Q: What does r2SCAN+rVV10 give for Cs3ThNp2Se6 (C2/m)?
A: The Np 5f electron count per atom (filled states) is 4.1, the neptunium 5f band centre (filled states only, Fermi level at zero) is -1.82 eV, the Se 4p electron count per atom (filled states) is 4.7 and the selenium 4p band centre (filled states only, Fermi level at zero) is -3.99 eV.